With MS1, we obtain for Re substituting for Y in AlB2-type YB2 [P6/mmm] (1 in 18) (remark: doubtful: it includes the strain energy of another functional's geometry) a substitution energy of 1.12 eV.

With LDA, we obtain for substitutional copper on the silicon site in orthorhombic BeSiN2 (1 in every 8 substituted) (remark: doubtful: it includes the strain energy of another functional's geometry) a substitution energy of 7.96 eV.

With r2SCAN+D3(BJ)-ATM, we obtain for substitutional antimony on the zinc site in ordered Hg0.5Zn0.5Se0.25Te0.75 [P-4m2] (1 in every 8 substituted) (remark: doubtful: it includes the strain energy of another functional's geometry) a substitution energy of 2.42 eV.

With r2SCAN+rVV10, we obtain for substitutional platinum on the nickel site (site 1 of 3) in Mg3Ni5O8 [R-3m] (1 in every 10 substituted) (remark: not the ground state) a substitution energy of 3.67 eV.

Calculations on substitutional silicon on the indium site (site 2 of 2) in In2GaAl3P6 [Pm] (1 in every 4 substituted) with HSE06 (remark: doubtful: it includes the strain energy of another functional's geometry) yield a substitution energy of 1.35 eV.

Calculations on In substituting for Ga in GaSn2Sb [I-42d] (1 in 8) with HSE06 (remark: doubtful: it includes the strain energy of another functional's geometry) yield a substitution energy of 0.23 eV.

Calculations on substitutional lithium on the tin site in rocksalt SnSe [Fm-3m] (1 in every 16 substituted) with HSE06 (remark: doubtful) yield a substitution energy of -1.37 eV.

Calculations on substitutional gold on the niobium site (11-fold site) in Nb5Si3 [Fmmm] (1 in every 20 substituted) with TM (remark: doubtful: it includes the strain energy of another functional's geometry) yield a substitution energy of 2.37 eV.